DFT results

AlB2-type NbB2; DFT (r2SCAN); net moment 0.00 μB/atom
cubic NaMgPt (F-43m, #216); DFT (r2SCAN); net moment 0.00 μB/atom
LiZr2Te2S (R-3m); hybrid DFT (HSE06); net moment 0.00 μB/atom
Li2(BH4)Br (Pna21); DFT (r2SCAN); net moment 0.00 μB/atom
LaRh3Si2 (P6/mmm); DFT (r2SCAN); net moment 0.00 μB/atom
tetragonal Lu2IrPd (P4/mmm, #123); DFT (r2SCAN) (remark: the magnetic order is undecided); net moment 0.00 μB/atom
rhombohedral CaGeO3 (R-3c, #167); DFT (r2SCAN); net moment 0.00 μB/atom
alpha-LiNH2 (I-4, #82); r²SCAN+rVV10; net moment 0.00 μB/atom
CaPdC3 (P6/mmm); DFT (r2SCAN); net moment 0.00 μB/atom
rhombohedral Li2PtSi2 (R-3m, #166); DFT (r2SCAN); net moment 0.00 μB/atom
orthorhombic Cs2Cu2SnTe4 (C222, #21); r²SCAN+rVV10; net moment 0.00 μB/atom
K2MgH4 (I4/mmm); DFT (r2SCAN); net moment 0.00 μB/atom